{"compound": "PaTe2Cl2", "space_group": "C2/m", "method": "r2SCAN+rVV10", "mean Bader charge (Pa) [e]": 2.15, "mean Bader charge (Te) [e]": -0.41, "mean Bader charge (Cl) [e]": -0.66}
{"compound": "NaRhCl₄", "space_group": "C2/c", "method": "r2SCAN+rVV10", "volume [Å³/atom]": 23.3}